Computed values

Compound; Space group; Case; Method; Remark; Result
amorphous In-Ga mixed oxide with a molar In-to-Ga ratio of 2:1; -; "In atom (bonded to 5 O and 1 H; to 6 O without the defect; 2.08 Å from the defect) at an O vacancy holding two H (charge +2; as one H on metal and a hydroxyl; the missing O was bonded to 2 In and 1 Ga; nearest metals Ga at 1.9 Å, In at 2.2 Å, In at 2.2 Å, In at 3.4 Å and In at 3.7 Å)"; DFT (r2SCAN); "not checked against measurements; a learned potential made the glass; without the cell's charged background, about 0.2 eV higher per unit of positive charge; with the core hole its sign may differ"; "initial-state In 1s binding-energy shift (relative to its element's mean in the defect-free film) 0.64 eV; initial-state In 1s binding-energy shift (relative to the same atom without the defect) 0.57 eV"
a single B adatom on bare TiC(100); -; -; transition-state theory on r2SCAN+rVV10; this method missed its lab check on barriers; "rate per path of hopping in the easiest direction (25 °C) 1.8e-11 s⁻¹; rate per path of hopping in the easiest direction (100 °C) 1.3e-06 s⁻¹; rate per path of hopping in the easiest direction (250 °C) 0.46 s⁻¹; rate per path of hopping in the easiest direction (400 °C) 570 s⁻¹"
aqueous-phase oxidation by peroxyacetic acid of the Si-Si bond in silicon modeled as a SiF3-SiH2SiH3 cluster; -; 3 further explicit waters, etchant at 1 mol/L, multistep oxidation; ωB97M-V/C-PCM//B3LYP-D4; "this method missed its lab check; the change with temperature is unreliable"; log10 of the Eyring rate per bond in s⁻¹ (80 °C, 1 mol/L of etchant) 2.0
Al(111) (clean surface); -; "surface Al atom (bonded to 9 Al, and to Si of the adsorbate; 0.2 Å above the adsorbate-free surface's top heavy atom) beside the adsorbed product of the step SiH4 → SiH3* + H*, coverage 0.91 per nm²"; r2SCAN on r2SCAN+rVV10 geometries; the product may have lower forms; "Bader charge of Al (ground state) 0.58 e; Bader charge of Al (with the core hole, counting its charge) -1.09 e"
thermal atomic layer deposition of ruthenium on Ru(10-11) from Ru(cymene)(chd), O3 and H2 dosed in that order; -; doses: 10 Pa for 2 s then 100 Pa for 10 s then 100 Pa for 10 s, with 5 s purges, chd: 1,3-cyclohexadiene, cymene: p-cymene; a mean-field microkinetic model on optB88-vdW//rev-vdW-DF2 (worse than guessing on published processes); "this model missed its lab check; the model has no sink for the precursor's carbon, so any that stays limits growth; no sign that the precursor is stable; saturation is unsure, as dense layers rebuild the surface; the window has gaps"; highest temperature of the ALD window (scanned from 50 to 400 °C) 400 °C
BaTiO3; No. 99; tetragonal perovskite structure, in tension along [111], other stresses relaxed; RPBE; in r2SCAN the structure is unstable, or nearly so, even before it's strained; true tensile stress (at 1% tensile strain) 0.80 GPa
amorphous Ga-Zn mixed oxide with a molar Ga-to-Zn ratio of 5:1; -; "O atom (bonded to 2 Ga and 1 Zn; 3.57 Å from the defect) at interstitial H (charge -1; as a hydroxyl; nearest metals Ga at 2.3 Å, Ga at 2.4 Å, Ga at 2.4 Å, Zn at 2.7 Å and Ga at 3.1 Å)"; HSE06 on r2SCAN geometries; "such values missed their lab check; a learned potential made the glass; metals trap two of the electrons; includes a lasting rearrangement of the glass"; quadrupole coupling C_Q of ¹⁷O 6.35 MHz
AlN; -; S–Hf complex (SN–HfAl), charge +1, spin 1/2, about Cs symmetry, nucleus: N with 4 Al at 1.96 to 1.98 Å and 1 Hf at 2.40 Å, 2.4 Å from the atom with the most spin; hybrid DFT (HSE06); -; "principal ¹⁴N hyperfine value (smallest in size) 0.91 MHz; principal ¹⁴N hyperfine value (middle in size) -2.16 MHz; principal ¹⁴N hyperfine value (largest in size) -2.32 MHz; core-polarization part of the isotropic ¹⁴N hyperfine coupling -0.39 MHz"